Computed values

| compound | space group | case | functional | result |
|---|---|---|---|---|
| AuAl2 | Fm-3m | K migration by the vacancy mechanism, on Al's site, paired with a vacancy of Al | r2SCAN meta-GGA | Bader charge on K at the saddle point 0.67 e; local magnetic moment on K in the transition state 0 μ_B; relaxation volume at the saddle point 13.4 Å^3; shortest K–Al separation in the transition-state geometry 2.99 Å; shortest K–Au separation in the transition-state geometry 3.07 Å |
| NiAl | Pm-3m | K migration by the vacancy mechanism, on Ni's site, paired with a vacancy of Ni | r2SCAN meta-GGA | Bader charge on K at the saddle point 0.39 e; local magnetic moment on K in the transition state 0 μ_B; relaxation volume at the saddle point 23.7 Å^3; shortest K–Al separation in the transition-state geometry 2.61 Å; shortest K–Ni separation in the transition-state geometry 2.93 Å |